First-principles data

With DFT-HSE06, we obtain for a neutral Co vacancy (4-fold site) in Zr4Co7Ge6 (space group Im-3m) (34-atom cell) a density of electronic states g(E) within roughly 0.4 eV on either side of the Fermi level of 0.355 states/eV per atom.
Calculations on the point defect Al_Si (site 1 of 2) in AgCaLaSi3 (space group Fmmm) (1 in 12) with DFT-PBEsol yield a density of electronic states g(E) within roughly 0.4 eV on either side of the Fermi level of 0.361 states/eV per atom.
Calculations on the point defect Cd_Ag in Ag2Au3In3 (space group P63/mcm) (1 in 8) with BEEF-vdW yield a density of electronic states g(E) within roughly 0.4 eV on either side of the Fermi level of 0.298 states/eV per atom.
With v2-sregTM, we obtain for the point defect Na_In in rock salt InTe (1 in 16) a density of electronic states g(E) within roughly 0.4 eV on either side of the Fermi level of 0.427 states/eV per atom.
Calculations on the point defect Ir_Pt in In3Pt2 (space group P-3m1) (1 in 12) with DFT-r2SCAN yield a density of electronic states g(E) within roughly 0.4 eV on either side of the Fermi level of 0.230 states/eV per atom.
With DFT (LDA), we obtain for CaIr2Si2Sr (space group P4mm) a density of electronic states g(E) within roughly 0.4 eV on either side of the Fermi level of 0.471 states/eV per atom.
With DFT (LDA), we obtain for the neutral point defect As_i in As2FeZr (space group P4/nmm) (32-atom cell) a density of electronic states g(E) within roughly 0.4 eV on either side of the Fermi level of 0.607 states/eV per atom.
Calculations on the point defect S_O (site 2 of 2) in 6H-BaO3Ru (1 in 18) with r2SCAN+D3(BJ)-ATM yield a density of electronic states g(E) within roughly 0.4 eV on either side of the Fermi level of 0.650 states/eV per atom.
Calculations on the point defect Ni_Au in bcc Au (3.12% Ni) with DFT-PBEsol yield a density of electronic states g(E) within roughly 0.4 eV on either side of the Fermi level of 0.349 states/eV per atom.
Calculations on the neutral point defect v_Ba in AlBaZn2 (space group R3m) (32-atom cell) with mTASK yield a density of electronic states g(E) within roughly 0.4 eV on either side of the Fermi level of 0.401 states/eV per atom.
With DFT (LDA), we obtain for UAu2Al2 (space group Cmme) (remark: not the ground state) a density of electronic states g(E) within roughly 0.4 eV on either side of the Fermi level of 1.815 states/eV per atom, a spin polarization near E_F of 69.54 % and a largest local magnetic moment (spin contribution) of 2.117 μ_B.
Calculations on a neutral vanadium antisite on the W site (8-fold site) in Ti2V2W3 (space group R-3m) (28-atom cell) with DFT-r2SCAN yield a density of electronic states g(E) within roughly 0.4 eV on either side of the Fermi level of 1.313 states/eV per atom.
With DFT-r2SCAN, we obtain for a neutral C interstitial in Mo3Ni2N (space group P4132) (24-atom cell) (remark: doubtful: the average over energy may be far from the value at the Fermi level itself, and can even change the other way) a density of electronic states g(E) within roughly 0.4 eV on either side of the Fermi level of 0.528 states/eV per atom.
Calculations on LaIr2Al3 (space group Cmcm) with DFT-HSE06 yield a density of electronic states g(E) within roughly 0.4 eV on either side of the Fermi level of 0.377 states/eV per atom.
With DFT-HSE06, we obtain for EuFe2Si2 (space group I4/mmm) a density of electronic states g(E) within roughly 0.4 eV on either side of the Fermi level of 0.508 states/eV per atom, a spin polarization near E_F of 14.04 % and a largest local magnetic moment (spin contribution) of 6.862 μ_B.
With DFT-HSE06, we obtain for CaIn4Ti2 (space group I4/mmm) a density of electronic states g(E) within roughly 0.4 eV on either side of the Fermi level of 0.601 states/eV per atom, a G_VRH of 42.32 GPa, a VRH Young's modulus of 106.9 GPa, a stiffness matrix element C11 of 118.0 GPa, a stiffness matrix element C12 of 63.20 GPa and a stiffness matrix element C13 of 45.92 GPa.
Calculations on the point defect Au_Pt in PtSr3 (space group P312) (1 in 6) with DFT-r2SCAN yield a density of electronic states g(E) within roughly 0.4 eV on either side of the Fermi level of 0.648 states/eV per atom.
With TM, we obtain for Lu substituting for Y (7-fold site) in Y4Ir2Pd (space group R-3m) (1 in 16) a density of electronic states g(E) within roughly 0.4 eV on either side of the Fermi level of 0.517 states/eV per atom.
Calculations on As3Nb4P3Ta2 (space group Imm2) with r2SCAN+SOC yield a density of electronic states g(E) within roughly 0.4 eV on either side of the Fermi level of 0.210 states/eV per atom.
With DFT-r2SCAN, we obtain for Ta substituting for Ti (14-fold site) in Ti3Ru (space group P4/mmm) (1 in 24) a density of electronic states g(E) within roughly 0.4 eV on either side of the Fermi level of 1.076 states/eV per atom.
Calculations on La2Pd4GaAs3 (space group P-4m2) with DFT-PBEsol yield a density of electronic states g(E) within roughly 0.4 eV on either side of the Fermi level of 0.468 states/eV per atom.
Calculations on the point defect Mn_Pt (site 1 of 4) in β-NbPt3 (8.33% Mn) with DFT-HSE06 yield a density of electronic states g(E) within roughly 0.4 eV on either side of the Fermi level of 0.334 states/eV per atom, a spin polarization near E_F of -13.28 %, a net spin magnetization integrated over the cell of 3.229 μ_B and a largest local magnetic moment (spin contribution) of 4.186 μ_B.
Calculations on Mo2NbTaW4 (space group P-4m2) with DFT-HSE06 yield a density of electronic states g(E) within roughly 0.4 eV on either side of the Fermi level of 0.345 states/eV per atom, a G_VRH of 125.3 GPa, a VRH Young's modulus of 328.1 GPa, a stiffness matrix element C11 of 440.8 GPa, a stiffness matrix element C12 of 235.4 GPa and a stiffness matrix element C13 of 181.1 GPa.
With r2SCAN-L, we obtain for AlAuTa2 (space group P4/mmm) a density of electronic states g(E) within roughly 0.4 eV on either side of the Fermi level of 0.541 states/eV per atom.